AuScO2 (R-3m), at 300 K / r2SCAN / cubic-to-harmonic force ratio in percent at classical thermal displacements 19 / Γ_4ph as a percentage of Γ_total for heat-carrying phonons 14 / coherences' conductivity κC as a percentage of total lattice thermal conductivity 1
ThFeAsN (P4/nmm), at 300 K / r2SCAN / cubic-to-harmonic force ratio in percent at classical thermal displacements 15 / Γ_4ph as a percentage of Γ_total for heat-carrying phonons 14 / coherences' conductivity κC as a percentage of total lattice thermal conductivity 0.00
orthorhombic NaTaO3 (Pnma, No. 62), at 300 K / r2SCAN / cubic-to-harmonic force ratio in percent at classical thermal displacements 14 / Γ_4ph as a percentage of Γ_total for heat-carrying phonons 14 / coherences' conductivity κC as a percentage of total lattice thermal conductivity 17
IrBiP (P2_1/c, No. 14), at 300 K / r2SCAN / cubic-to-harmonic force ratio in percent at classical thermal displacements 13 / Γ_4ph as a percentage of Γ_total for heat-carrying phonons 4 / coherences' conductivity κC as a percentage of total lattice thermal conductivity 0.00
Na3FeO3 (P2_1/c, No. 14), at 300 K / r²SCAN+U / cubic-to-harmonic force ratio in percent at classical thermal displacements 22 / Γ_4ph as a percentage of Γ_total for heat-carrying phonons 11 / coherences' conductivity κC as a percentage of total lattice thermal conductivity 22
K2Mg3Cl8 (C2/m, No. 12), at 300 K / r²SCAN+rVV10 / cubic-to-harmonic force ratio in percent at classical thermal displacements 24 / Γ_4ph as a percentage of Γ_total for heat-carrying phonons 8 / coherences' conductivity κC as a percentage of total lattice thermal conductivity 19
Sr3Ta2O8 (C2/c), at 300 K / r2SCAN / cubic-to-harmonic force ratio in percent at classical thermal displacements 15 / Γ_4ph as a percentage of Γ_total for heat-carrying phonons 4 / coherences' conductivity κC as a percentage of total lattice thermal conductivity 10
SrYCuS3 (P2_1/m, No. 11), at 300 K / r2SCAN / cubic-to-harmonic force ratio in percent at classical thermal displacements 20 / Γ_4ph as a percentage of Γ_total for heat-carrying phonons 10 / coherences' conductivity κC as a percentage of total lattice thermal conductivity 8